interstitial O near the a-Hf0.5Zr0.5O2/a-SiO2 interface (host a-Hf0.5Zr0.5O2, depth from interface 2: 5.8 Å, bonded neighbors: 2 O at q = +2, 1 Hf and 2 Zr at q = -2) was studied in HISS (remark: one site in one model; its depth differs with its charge; the same calculation in HSE06 missed its lab check), where its E(+2/0) − E_V, with E_V of amorphous Hf0.5Zr0.5O2 equals 1.65 eV.